Relaxed structures from a DFT study of the reaction Si-CH3 + HBr → Si-Br + CH4 of one molecule with one Si-CH3 bond in porous organosilicate glass (SiCOH) with two methyl groups to three Si (modelled as Si27C18O45H54)

They can include metastable forms, forms that only their symmetry keeps from distorting, and reference structures, such as a clean host or a free molecule. Many lattices were held, and may come from another functional. Learned potentials proposed many of the starting structures, and made any amorphous part.

A cell of the film after the reaction, with the volatile product taken out (1 Br, 17 C, 51 H, 45 O and 27 Si atoms), relaxed in r2SCAN+rVV10:
141
Lattice="13.1147 -0.3886 -0.0922 -0.3884 13.3201 0.3641 -0.1153 0.3827 12.5071" pbc="T T T"
O 9.83 -0.203 0.115
O 3.1 0.995 0.344
C 10.462 10.429 0.454
H 11.389 9.854 0.554
Si 10.8 12.236 0.595
O 0.805 5.121 0.674
Si 1.994 11.057 0.854
H 11.442 2.925 1
Si 7.941 13.09 1.106
Si 2.224 5.675 1.239
H 9.775 10.101 1.242
O 7.946 1.256 1.28
O 1.633 9.6 1.428
H 3.378 3.573 1.731
Si 3.06 0.347 1.816
H 6.188 3.698 1.819
H 7.85 4.316 1.778
O 11.532 12.565 2.017
O 1.885 7.032 2.05
O 2.411 12.067 2.053
C 3.054 4.439 2.319
C 7.134 3.738 2.37
H 6.749 9.258 2.393
O 7.961 12.049 2.361
O 4.479 0.591 2.53
H 4.43 8.725 2.472
Si 2.005 8.537 2.603
O 1.9 1.062 2.684
Si 7.77 2.045 2.69
H 3.936 4.864 2.808
H 2.368 4.075 3.091
H 6.958 4.273 3.308
C 3.689 8.854 3.267
O 12.619 10.579 3.349
H 8.188 9.148 3.418
C 7.163 9.53 3.368
O 9.197 2.077 3.462
Si 11.792 11.972 3.49
Si 7.187 11.349 3.611
Si 5.534 0.153 3.673
O 6.747 1.213 3.659
O 0.859 8.704 3.749
H 3.795 9.873 3.657
O 5.679 11.978 3.705
Si 1.198 1.067 4.139
H 3.933 8.149 4.068
H 6.579 9.025 4.141
O 10.418 11.669 4.267
O 12.638 13.023 4.38
O 0.7 2.551 4.548
Si 0.164 9.946 4.502
H 2.33 6.133 4.765
O 11.253 2.605 4.944
Si 9.778 1.941 4.976
O 7.934 11.729 5.005
O 4.851 0.187 5.129
Br 10.252 6.494 5.127
O 2.24 0.562 5.255
O 9.934 0.378 5.39
O 12.127 8.972 5.389
O 1.275 10.75 5.362
Si 9.44 12.103 5.497
Si 12.728 2.623 5.6
H 2.866 4.755 5.73
C 2.462 5.772 5.79
H 8.596 3.854 5.973
Si 3.555 0.151 6.102
O -0.07 4.549 6.08
H 7.682 2.343 6.176
C 8.684 2.785 6.193
Si 11.799 7.626 6.211
H 3.201 6.402 6.291
O 0.028 7.139 6.448
H 3.704 9.086 6.59
Si 0.842 5.739 6.66
H 12.669 0.488 6.843
H 2.131 8.312 6.846
H 9.719 10.131 6.929
Si 1.905 10.727 6.862
C 9.867 11.209 7.042
O 2.957 11.951 7.005
C 12.84 1.541 7.09
H 3.835 2.323 7.228
H 9.08 2.685 7.208
C 2.774 9.135 7.166
H 10.918 11.372 7.308
C 3.81 1.272 7.534
H 0.709 2.008 7.658
O 11.214 8.034 7.652
H 12.093 1.833 7.837
O 0.651 10.936 7.887
H 9.248 11.559 7.875
H 4.759 1.048 8.032
H 3.007 8.982 8.222
H 3.006 1.148 8.267
O 1.062 5.549 8.261
H 4.682 10.421 8.989
H 4.73 7.253 9.193
Si 11.548 7.953 9.249
O 12.368 6.58 9.509
Si 0.412 10.785 9.479
H 4.438 5.594 9.729
Si 0.614 6.11 9.712
O 12.469 9.219 9.672
H 2.71 3.493 9.751
H 4.569 11.998 9.774
H 9.378 7.08 9.951
H 9.392 8.851 9.96
C 4.643 10.922 9.96
C 4.598 6.619 10.076
O -0.182 12.169 10.072
H 4.07 2.461 10.242
C 9.98 7.959 10.198
O 1.828 10.45 10.168
O 1.783 7.066 10.291
H 5.588 10.735 10.478
C 3.239 3.068 10.611
H 5.532 6.641 10.647
O 0.343 4.837 10.657
O 1.365 0.921 10.807
Si 3.229 10.346 10.98
H 6.979 0.323 11.133
Si 3.19 7.227 11.095
H 3.657 3.892 11.199
H 10.173 7.954 11.275
O 3.416 8.8 11.438
Si -0.023 13.001 11.45
Si 2.11 2.088 11.674
H 11.058 2.846 11.822
H 6.89 11.958 11.945
O 11.656 13.125 11.888
H 9.897 10.569 11.993
Si 0.1 4.351 12.2
H 10.844 4.537 12.324
O 3.111 11.286 12.311
C 6.613 12.942 12.337
O 0.983 3 12.394
C 11.45 3.637 12.469
O 3.1 6.401 12.491
O 0.583 12.025 12.597
H 5.599 12.869 12.746

A cell of the film after the reaction, with the volatile product taken out (1 Br, 17 C, 51 H, 45 O and 27 Si atoms), relaxed in r2SCAN+rVV10:
141
Lattice="13.1147 -0.3886 -0.0922 -0.3884 13.3201 0.3641 -0.1153 0.3827 12.5071" pbc="T T T"
O 9.807 -0.158 0.053
O 3.088 1.092 0.288
C 10.448 10.482 0.401
H 11.378 9.907 0.478
Si 10.783 12.29 0.537
Si 8.314 -0.177 0.698
O 0.768 5.183 0.675
Si 1.993 11.132 0.79
H 11.421 2.968 1.031
O 7.934 1.317 1.212
Si 2.197 5.738 1.213
H 9.777 10.148 1.2
O 1.634 9.682 1.379
H 7.817 4.379 1.635
H 3.336 3.637 1.735
H 6.16 3.755 1.719
Si 3.064 0.428 1.754
O 1.879 7.115 2
O 2.423 12.148 1.978
O 11.512 12.631 1.958
C 7.113 3.815 2.254
C 3.033 4.52 2.307
O 7.964 12.128 2.338
H 4.438 8.779 2.401
H 6.726 9.337 2.395
O 4.49 0.669 2.455
O 1.91 1.13 2.639
Si 7.761 2.134 2.608
Si 2.012 8.618 2.55
H 3.929 4.947 2.77
H 2.356 4.182 3.099
H 6.949 4.376 3.179
C 3.704 8.932 3.198
O 12.616 10.655 3.29
O 9.191 2.187 3.374
H 8.18 9.231 3.401
C 7.155 9.616 3.361
Si 11.785 12.045 3.432
Si 5.532 0.254 3.619
O 6.746 1.314 3.597
H 3.82 9.958 3.564
Si 7.188 11.437 3.592
O 0.881 8.794 3.71
O 5.683 12.074 3.683
O 13.018 -0.217 3.951
H 3.95 8.245 4.014
Si 1.19 1.145 4.084
H 6.58 9.119 4.147
O 10.419 11.736 4.22
Si 0.18 10.04 4.449
O 0.69 2.632 4.475
H 2.448 6.231 4.844
Si 9.778 2.05 4.886
O 11.247 2.727 4.858
Br 10.334 6.561 5.004
O 7.942 11.82 4.982
O 4.832 0.315 5.067
O 2.216 0.65 5.22
O 9.953 0.487 5.291
O 1.286 10.868 5.294
O 12.158 9.064 5.353
Si 9.453 12.206 5.448
Si 12.721 2.733 5.517
H 2.881 4.803 5.785
H 8.571 3.946 5.882
C 2.51 5.831 5.862
O -0.054 4.66 5.977
Si 3.546 0.251 6.051
H 7.678 2.423 6.092
C 8.674 2.879 6.106
Si 11.827 7.705 6.15
H 3.242 6.416 6.424
O 0.065 7.237 6.425
H 2.246 8.437 6.517
Si 0.843 5.817 6.643
H 3.804 9.254 6.701
H 12.64 0.614 6.788
Si 1.916 10.823 6.794
H 9.774 10.272 6.923
O 2.97 12.045 6.947
C 12.82 1.669 7.022
C 9.901 11.354 7.012
H 9.075 2.789 7.121
C 2.775 9.217 7.071
H 3.815 2.419 7.192
H 10.95 11.543 7.267
C 3.791 1.365 7.49
H 0.69 2.132 7.59
O 11.19 8.089 7.576
H 12.076 1.978 7.765
O 0.662 11.027 7.821
H 9.281 11.711 7.841
H 4.736 1.14 7.995
H 2.79 8.922 8.124
H 2.981 1.233 8.215
O 0.97 5.574 8.248
H 4.673 10.343 8.953
H 4.693 7.338 9.163
Si 11.512 8.042 9.177
Si 0.403 10.861 9.408
O 12.318 6.669 9.479
O 12.439 9.309 9.579
H 4.544 11.969 9.627
H 2.633 3.609 9.715
H 4.395 5.667 9.658
Si 0.546 6.173 9.691
H 9.325 7.208 9.877
H 9.362 8.979 9.85
C 4.625 10.909 9.887
C 4.555 6.682 10.03
O -0.174 12.249 10.009
C 9.937 8.085 10.111
O 1.805 10.493 10.108
H 4.011 2.587 10.175
O 1.739 7.114 10.246
H 5.567 10.763 10.423
C 3.179 3.182 10.562
H 5.486 6.691 10.605
O 0.256 4.922 10.66
O 1.341 1.006 10.763
Si 3.203 10.382 10.923
H 6.96 0.309 11.087
Si 3.144 7.272 11.055
H 3.596 4.004 11.153
H 10.12 8.099 11.19
O 3.363 8.843 11.414
Si -0.033 13.073 11.394
Si 2.076 2.179 11.63
O 11.637 13.177 11.827
H 11.003 2.91 11.853
H 9.864 10.628 11.947
H 6.84 11.959 11.97
Si 0.048 4.419 12.202
O 3.101 11.349 12.237
C 6.584 12.964 12.32
O 0.942 3.07 12.365
H 10.794 4.593 12.382
O 3.056 6.433 12.443
C 11.406 3.693 12.502
O 0.577 12.098 12.538
H 5.571 12.928 12.735

A cell of the film after the gas was taken out (18 C, 54 H, 45 O and 27 Si atoms), relaxed in r2SCAN+rVV10:
144
Lattice="13.1147 -0.3886 -0.0922 -0.3884 13.3201 0.3641 -0.1153 0.3827 12.5071" pbc="T T T"
O 3.139 1.011 0.167
C 10.539 10.361 0.308
O 9.465 13.023 0.311
H 11.479 9.803 0.381
Si 10.844 12.175 0.429
O 0.816 5.074 0.63
Si 2.053 11.047 0.677
H 11.464 2.878 0.984
Si 7.988 13.047 0.989
O 8.038 1.244 1.103
Si 2.255 5.646 1.123
H 9.881 10.021 1.116
O 1.681 9.604 1.274
H 7.92 4.312 1.44
H 6.261 3.692 1.515
Si 3.145 0.345 1.631
H 3.397 3.554 1.679
O 11.574 12.537 1.844
O 1.95 7.04 1.881
O 2.5 12.065 1.858
C 7.205 3.767 2.064
C 3.114 4.457 2.231
O 4.589 0.586 2.3
H 4.497 8.725 2.273
O 8.034 12.07 2.294
Si 2.074 8.541 2.441
H 6.79 9.29 2.414
O 2.012 1.045 2.543
Si 7.846 2.095 2.474
H 4.025 4.893 2.654
H 7.027 4.358 2.968
H 2.457 4.149 3.051
C 3.768 8.869 3.078
O 12.675 10.558 3.18
O 9.266 2.175 3.259
Si 11.858 11.955 3.318
H 8.252 9.203 3.409
C 7.226 9.584 3.373
H 3.876 9.896 3.446
Si 5.602 0.238 3.511
O 6.814 1.302 3.468
O 0.947 8.704 3.604
Si 7.269 11.41 3.571
O 5.766 12.048 3.666
H 4.029 8.184 3.891
Si 1.25 1.083 3.965
H 11.26 6.278 4.026
O 10.494 11.662 4.12
H 6.655 9.099 4.17
O 0.717 2.575 4.293
Si 0.24 9.949 4.349
O -0.405 13.406 4.28
Si 9.869 2.035 4.764
O 11.308 2.779 4.752
H 9.846 7.015 4.809
O 4.866 0.37 4.935
H 2.724 6.177 4.922
O 8.043 11.813 4.945
C 10.798 6.507 4.992
O 10.107 0.475 5.141
O 2.246 0.638 5.148
O 1.354 10.798 5.165
O 12.231 8.968 5.252
Si 12.81 2.742 5.359
Si 9.574 12.188 5.359
H 10.595 5.555 5.49
H 8.559 3.863 5.759
O 0.098 4.668 5.763
Si 3.598 0.227 5.936
H 3.047 4.729 5.877
C 2.688 5.763 5.935
H 7.773 2.295 6.009
C 8.739 2.809 5.997
Si 11.916 7.557 6.004
H 2.435 8.406 6.297
O 0.234 7.213 6.38
Si 0.96 5.77 6.573
H 3.377 6.327 6.569
H 3.951 9.261 6.618
H 12.63 0.674 6.696
Si 2.015 10.768 6.651
O 3.072 11.994 6.763
C 12.914 1.714 6.887
C 2.902 9.174 6.917
H 9.949 10.295 6.873
C 10.064 11.381 6.934
H 9.163 2.761 7.006
H 3.86 2.349 7.159
H 11.119 11.584 7.152
C 3.845 1.285 7.416
H 0.815 2.103 7.388
O 11.225 7.931 7.428
H 12.249 2.107 7.665
O 0.786 10.99 7.702
H 9.468 11.752 7.774
H 4.795 1.047 7.905
H 2.858 8.83 7.955
H 3.041 1.121 8.142
O 0.949 5.415 8.165
H 4.734 10.203 8.857
Si 11.56 7.953 9.019
H 4.744 7.233 9.059
Si 0.473 10.775 9.271
O 12.363 6.593 9.392
O 12.491 9.232 9.381
H 4.595 11.837 9.511
H 2.644 3.542 9.609
H 4.473 5.561 9.564
Si 0.569 6.068 9.599
H 9.37 7.152 9.749
H 9.42 8.922 9.716
C 4.676 10.78 9.784
C 4.615 6.581 9.93
O -0.108 12.153 9.896
C 9.992 8.024 9.971
O 1.849 10.373 10.006
H 4.032 2.53 10.064
O 1.798 6.991 10.111
H 5.614 10.643 10.329
C 3.195 3.117 10.454
H 5.544 6.61 10.507
O 0.272 4.849 10.605
O 1.377 0.928 10.652
Si 3.248 10.264 10.817
Si 3.188 7.157 10.944
H 3.607 3.94 11.048
H 10.189 8.039 11.047
H 6.954 0.188 11.052
O 3.399 8.725 11.316
Si 0.02 12.981 11.279
Si 2.108 2.098 11.524
O 11.682 13.067 11.709
H 11.032 2.829 11.806
H 9.95 10.493 11.861
H 6.847 11.845 11.95
Si 0.084 4.329 12.141
O 3.156 11.243 12.123
O 0.974 2.974 12.278
H 10.837 4.51 12.341
O 3.089 6.31 12.326
C 6.606 12.856 12.294
O 0.639 12.02 12.429
C 11.444 3.606 12.456
H 5.607 12.828 12.742

A cell of the film with the gas or its products, at a minimum along the reaction's path (1 Br, 18 C, 55 H, 45 O and 27 Si atoms), relaxed in r2SCAN+rVV10:
146
Lattice="13.2797 -0.2623 0.3669 -0.2554 13.3476 0.0317 0.3638 0.0324 12.6453" pbc="T T T"
Si 6.619 3.294 0.314
O 3.579 0.412 0.436
O 10.064 1.529 0.442
O 8.215 3.396 0.525
O 4.195 6.518 0.618
Si 3.719 8.055 0.763
O 5.039 8.994 0.755
Si 11.975 4.652 0.974
O 6.679 11.025 0.997
Si 12.12 12.356 1.001
H 1.409 2.406 1.14
O 11.664 8.364 1.157
Si 7.454 12.422 1.173
Si 9.493 2.769 1.297
O 6.639 0.222 1.533
O 10.622 3.895 1.456
H 2.914 3.215 1.583
H 12.53 1.341 1.674
O 5.937 2.74 1.674
H 0.631 5.892 1.744
O 12.069 10.918 1.733
Si 3.106 0.816 1.94
C 2.219 2.419 1.874
O 2.908 8.206 2.141
O 0.536 9.324 2.095
C 12.396 0.382 2.184
Si 12.256 9.405 2.241
O 8.56 12.262 2.335
C 12.976 5.154 2.431
Si 5.967 1.343 2.491
O 1.975 12.974 2.641
H 11.435 0.418 2.708
O 9.074 2.254 2.765
H 13.195 0.25 2.916
O 4.457 0.938 2.86
H 1.798 2.679 2.851
H 12.421 5.871 3.047
Si 1.844 9.066 3.019
H 13.233 4.291 3.053
O 2.534 10.497 3.374
O 11.446 9.204 3.627
O 6.815 1.492 3.858
Si 2.05 11.952 3.914
Si 8.597 12.102 3.96
Si 8.414 1.711 4.144
H 6.923 10.316 4.175
H 1.001 7.16 4.318
O 9.894 11.227 4.331
H 6.174 11.912 4.259
O 9.051 0.262 4.532
O 0.536 11.811 4.487
C 1.411 8.147 4.552
C 7.045 11.328 4.575
H 11.714 0.098 4.858
H 8.817 8.303 4.919
Si 10.675 9.906 4.872
H 4.217 12.474 4.973
H 0.661 8.701 5.126
H 2.292 8.008 5.187
C 3.163 12.542 5.248
H 8.238 3.873 5.266
H 3.216 0.238 5.479
C 8.674 2.901 5.512
C 9.533 8.694 5.649
H 9.742 3.044 5.704
H 7.029 11.276 5.668
C 12.112 -0.026 5.865
O 11.751 10.431 5.974
H 12.787 0.813 6.071
H 10.097 7.846 6.052
Si 12.746 11.718 6.067
H 2.998 11.935 6.143
H 8.21 2.539 6.434
H 8.972 9.147 6.472
H 11.277 0.036 6.566
O 0.228 11.905 7.141
H 1.784 1.407 7.43
H 11.701 2.79 7.845
H 10.214 1.836 7.905
H 2.995 3.828 8.027
H 2.926 0.221 8.095
H 6.28 1.238 8.15
Br 5.108 11.586 8.179
C 1.966 0.72 8.265
C 10.949 2.366 8.519
H 4.428 4.753 8.487
Si 0.342 12.848 8.461
H 0.297 4.686 8.611
H 7.122 2.668 8.781
C 3.411 4.49 8.795
H 2.817 5.409 8.802
H 1.248 8.938 8.93
O 12.448 -0.006 8.989
C 6.824 1.639 9.01
H 10.43 3.192 9.017
H 7.739 1.051 9.147
H 2.053 1.307 9.183
H 2.445 7.663 9.219
H 2.941 9.363 9.207
H 5.24 12.316 9.42
C 2.141 8.674 9.506
Si 11.69 1.211 9.744
O 0.584 11.881 9.747
H 6.134 5.952 9.847
H 0.54 5.827 9.95
C 13.278 4.666 10.003
H 12.212 4.915 9.997
H 11.568 7.647 10.128
H 4.924 7.208 10.17
H 6.057 9.614 10.311
O 4.382 2.348 10.354
Si 3.403 3.641 10.434
Si 5.818 1.622 10.546
O 10.477 0.592 10.644
C 5.722 6.61 10.62
H 7.136 10.979 10.641
O 12.766 1.948 10.721
O 1.908 3.135 10.81
Si 0.327 3.53 10.797
H 6.523 7.288 10.927
H 11.641 9.254 10.873
O 5.475 0.065 10.958
C 11.373 8.206 11.049
O 2.789 12.422 11.038
C 6.735 10.045 11.051
H 7.583 9.364 11.185
Si 1.287 11.835 11.198
H 10.298 8.166 11.25
Si 1.816 8.802 11.313
O 3.941 4.61 11.623
O 6.663 2.325 11.733
O 1.314 10.302 11.697
O 0.65 7.77 11.784
Si 4.075 12.752 11.953
Si 5.134 5.626 12.062
O 3.176 8.47 12.124
Si 10.297 0.214 12.203
O 0.512 12.715 12.304
Si 12.323 7.522 12.466
O 4.66 11.377 12.544
O 8.574 12.895 12.451
O 6.396 4.786 12.646
O 13.183 3.66 12.678
O 11.891 5.979 12.739
Si 5.934 10.371 12.671
O 11.176 12.509 12.679

A cell of the film with the gas or its products, at a minimum along the reaction's path (1 Br, 18 C, 55 H, 45 O and 27 Si atoms), relaxed in r2SCAN+rVV10:
146
Lattice="13.2797 -0.2623 0.3669 -0.2554 13.3476 0.0317 0.3638 0.0324 12.6453" pbc="T T T"
O 4.218 11.446 0.173
Si 6.652 3.323 0.347
O 10.123 1.602 0.466
O 3.418 0.491 0.561
O 8.243 3.44 0.589
O 4.193 6.558 0.66
O 5.069 9.034 0.729
Si 3.743 8.104 0.767
O 6.762 11.018 0.785
Si 12.021 4.687 0.997
Si 12.093 12.375 1.027
Si 7.493 12.411 1.109
Si 9.538 2.823 1.335
O 11.847 8.304 1.286
H 1.358 2.418 1.505
O 10.661 3.954 1.493
O 6.649 0.143 1.572
O 5.951 2.668 1.653
O 11.957 10.91 1.699
H 12.53 1.329 1.782
H 0.656 5.964 1.773
H 2.857 3.204 2.006
Si 3.09 0.79 2.121
O 2.936 8.298 2.144
O 0.654 9.613 2.138
C 2.174 2.377 2.232
C 12.369 0.356 2.257
Si 12.335 9.467 2.29
O 8.599 12.187 2.266
Si 6.002 1.296 2.505
C 13.014 5.199 2.454
H 0.015 4.6 2.702
H 11.406 0.396 2.776
O 9.137 2.29 2.8
O 2.049 12.878 2.812
O 4.507 0.893 2.937
H 13.161 0.182 2.991
H 12.435 5.894 3.072
Si 1.875 9.097 3.072
H 1.76 2.541 3.232
O 11.584 9.233 3.701
O 2.65 10.418 3.678
O 6.871 1.483 3.854
Si 8.633 12.062 3.896
Si 8.468 1.687 4.147
H 0.737 7.169 4.074
H 6.958 10.281 4.133
Si 2.117 11.907 4.118
H 6.202 11.875 4.15
O 9.925 11.191 4.301
O 9.105 0.221 4.46
C 1.292 8.033 4.45
C 7.069 11.306 4.503
O 0.591 11.745 4.64
H 8.893 8.265 4.837
H 11.755 0.065 4.906
Si 10.715 9.903 4.899
H 2.131 7.664 5.047
H 0.628 8.604 5.109
H 3.894 9.7 5.077
H 4.269 12.526 5.143
H 8.27 3.793 5.361
C 3.218 12.561 5.438
H 3.235 0.258 5.633
C 8.723 2.818 5.564
C 9.57 8.652 5.604
H 7.021 11.274 5.596
H 9.79 2.971 5.751
C 12.162 -0.027 5.914
H 10.132 7.808 6.015
H 12.852 0.808 6.083
O 11.719 10.452 6.057
Br 4.565 9.067 6.185
Si 12.755 11.702 6.17
H 8.966 9.079 6.41
H 3.094 11.975 6.354
H 8.271 2.413 6.474
H 11.333 0.074 6.619
O 0.211 11.889 7.255
H 1.837 1.382 7.454
H 11.806 2.857 7.838
H 10.296 1.94 7.904
H 3.072 3.904 8.061
H 2.949 0.227 8.214
C 1.985 0.73 8.323
H 6.263 0.858 8.314
C 11.041 2.46 8.513
H 4.509 4.806 8.547
Si 0.346 12.877 8.54
H 7.063 2.403 8.656
H 0.377 4.746 8.654
C 3.489 4.546 8.845
H 2.903 5.469 8.868
H 1.269 9.016 8.933
O 12.462 0.047 9.029
H 10.539 3.303 8.998
C 6.816 1.421 9.072
H 2.043 1.358 9.217
H 2.517 7.782 9.183
H 2.942 9.496 9.209
H 7.756 0.898 9.28
C 2.173 8.772 9.501
Si 11.737 1.299 9.757
O 0.583 11.942 9.846
C 13.355 4.725 10.045
H 12.291 4.983 10.035
H 0.622 5.881 9.998
H 6.279 5.975 9.969
H 5.02 7.202 10.209
H 11.488 7.81 10.253
H 5.424 9.795 10.298
O 4.43 2.362 10.364
H 6.477 11.218 10.416
Si 3.471 3.667 10.469
O 10.497 0.724 10.645
Si 5.847 1.609 10.621
O 12.828 2.006 10.735
C 5.811 6.633 10.709
H 7.136 9.607 10.72
O 1.969 3.177 10.843
Si 0.392 3.579 10.83
C 6.255 10.24 10.856
H 6.575 7.339 11.048
H 11.676 9.378 11.059
O 2.812 12.452 11.128
O 5.491 0.14 11.23
C 11.377 8.334 11.208
Si 1.849 8.845 11.31
Si 1.308 11.87 11.283
H 10.317 8.326 11.482
O 6.738 2.45 11.687
O 4.013 4.62 11.668
O 1.327 10.323 11.743
O 0.698 7.784 11.752
Si 5.179 5.653 12.136
O 3.209 8.507 12.119
Si 4.035 12.829 12.121
Si 10.331 0.313 12.197
O 0.538 12.726 12.409
O 8.604 13.011 12.434
Si 12.392 7.55 12.523
Si 5.839 10.454 12.636
O 11.208 12.592 12.643
O 13.232 3.686 12.715
O 11.944 6.004 12.743
O 6.418 4.83 12.784

A cell of the film with the gas or its products, at a minimum along the reaction's path (1 Br, 18 C, 55 H, 45 O and 27 Si atoms), relaxed in r2SCAN+rVV10:
146
Lattice="13.2797 -0.2623 0.3669 -0.2554 13.3476 0.0317 0.3638 0.0324 12.6453" pbc="T T T"
Si 6.56 3.138 0.231
O 10.053 1.44 0.326
O 3.3 0.311 0.5
O 8.142 3.241 0.502
O 4.109 6.363 0.556
O 4.952 8.84 0.621
Si 3.631 7.902 0.663
O 6.638 10.838 0.701
Si 11.89 4.536 0.898
Si 12.002 12.206 0.969
O 11.582 8.22 1.099
Si 7.369 12.225 1.051
Si 9.451 2.626 1.23
H 1.283 2.353 1.369
O 10.548 3.78 1.413
O 6.516 -0.049 1.512
O 5.828 2.48 1.514
H 12.443 1.187 1.636
H 0.551 5.808 1.636
O 11.929 10.77 1.706
H 2.827 3.116 1.757
Si 2.971 0.704 2.043
O 2.82 8.08 2.035
O 0.454 9.212 2.025
C 2.126 2.332 2.065
C 12.288 0.234 2.15
Si 12.163 9.256 2.191
O 8.452 11.979 2.224
C 12.907 5.059 2.337
Si 5.886 1.136 2.416
H 11.326 0.292 2.67
O 9.062 2.037 2.675
O 1.855 12.878 2.785
H 13.081 0.091 2.887
O 4.388 0.768 2.863
Si 1.768 8.931 2.934
H 13.183 4.203 2.96
H 12.35 5.772 2.956
H 1.759 2.58 3.066
O 2.473 10.351 3.305
O 11.378 9.015 3.585
O 6.768 1.362 3.749
Si 8.481 11.866 3.855
Si 8.372 1.509 4.046
Si 1.978 11.754 3.961
H 6.793 10.099 4.118
H 6.05 11.698 4.101
H 0.929 7.003 4.2
O 9.76 10.983 4.272
O 8.953 0.031 4.404
C 1.344 7.983 4.452
C 6.91 11.129 4.47
O 0.473 11.529 4.526
H 11.621 -0.169 4.807
H 8.75 8.04 4.847
Si 10.571 9.687 4.824
H 0.6 8.527 5.045
H 4.159 12.284 4.966
H 8.296 3.679 5.145
H 2.231 7.827 5.074
C 3.121 12.27 5.305
C 8.679 2.689 5.411
H 9.752 2.781 5.606
C 9.456 8.438 5.582
H 6.862 11.128 5.563
H 2.884 13.277 5.662
C 11.783 13.095 5.843
O 11.62 10.224 5.949
H 12.724 0.588 5.968
H 10.037 7.599 5.979
Si 12.646 11.483 6.061
H 3.04 11.582 6.153
H 8.191 2.375 6.338
H 8.886 8.872 6.409
H 11.216 -0.154 6.524
O 0.107 11.676 7.146
H 1.771 1.151 7.325
H 11.668 2.579 7.707
H 10.158 1.664 7.813
H 2.988 3.614 7.965
H 2.875 0.006 8.113
C 1.909 0.51 8.204
C 10.907 2.204 8.399
H 4.445 4.489 8.439
Si 0.263 12.665 8.429
H 0.289 4.552 8.532
Br 6.716 1.162 8.668
C 3.411 4.278 8.727
H 2.854 5.219 8.7
O 12.392 -0.152 8.935
H 10.407 3.061 8.86
H 1.095 8.827 8.871
H 1.955 1.15 9.092
H 2.309 7.557 9.115
H 2.788 9.261 9.119
C 2.002 8.562 9.425
H 9.304 5.579 9.5
Si 11.627 1.078 9.66
O 0.506 11.731 9.738
H 6.14 5.813 9.829
C 13.241 4.544 9.912
H 12.178 4.804 9.868
H 0.503 5.702 9.869
H 8.465 4.119 10.096
H 4.872 7.024 10.106
H 11.437 7.525 10.069
H 5.3 9.631 10.21
H 6.35 11.058 10.331
O 4.276 2.142 10.36
Si 3.338 3.475 10.385
C 9.085 4.972 10.382
O 10.421 0.457 10.561
Si 5.686 1.411 10.599
O 12.698 1.831 10.632
C 5.68 6.462 10.582
H 7.013 9.448 10.629
Si 0.252 3.41 10.72
O 1.832 3.011 10.755
H 10.015 4.61 10.824
H 11.573 9.135 10.8
C 6.13 10.078 10.768
H 6.443 7.175 10.907
C 11.273 8.098 10.987
H 8.56 5.572 11.126
O 2.703 12.285 11.054
O 5.393 -0.056 11.197
H 10.199 8.094 11.201
Si 1.713 8.655 11.242
Si 1.201 11.688 11.191
O 6.661 2.258 11.558
O 3.899 4.447 11.557
O 0.546 7.624 11.706
O 1.238 10.149 11.674
Si 5.076 5.472 12.014
O 3.087 8.287 12.014
Si 10.234 0.108 12.123
Si 3.908 12.637 12.072
O 0.41 12.551 12.295
Si 12.22 7.392 12.395
O 8.494 12.847 12.394
O 13.089 3.543 12.596
O 6.323 4.637 12.636
Si 5.718 10.271 12.552
O 11.077 12.374 12.626
O 11.78 5.85 12.657
O 4.451 11.282 12.753
